Simulation summary

* GeSe, nanosheet: DFT-PBEsol lattice constant a 3.943 Å, cell length b 4.064 Å, average distance from each atom to its closest neighbor 2.503 Å, geometric thickness (center to center of the outermost atoms) 2.645 Å, shortest center-to-vertex distance in the Se coordination polyhedron 2.503 Å, d_max from Se to its first coordination shell 2.667 Å
* cubic SrTiO3 (space group Pm-3m, no. 221): MACE-MPA-0 (machine-learned potential) total energy with respect to the Amm2 structure 1.66 meV/atom
* Li2ScAsS4 (space group C2/m, no. 12): DFT (r2SCAN) atomic volume 18 Å^3/atom
* ordered In0.5Sc0.5N (space group P3m1, no. 156), -2% uniaxial strain along [1-100]: PBE0 calculated band gap 3.1 eV